With r2SCAN+U, we obtain for huntite-type terbium ferroborate a B/G of 3.05, a longitudinal elastic wave velocity (vl) of 7.50 km/s, a sound velocity vT (shear mode) of 3.58 km/s, an average acoustic velocity of 4.03 km/s, a characteristic Debye temperature Θ of 557 K and a minimum lattice thermal conductivity κ_min of 1.8 W/mK.
Experiment gives As2Te3 (C2/m) a band gap of 1.0 eV (298 K). With GW (G0W0@r2SCAN), we obtain for alpha-diarsenic tritelluride a computed band gap of 0.75 eV.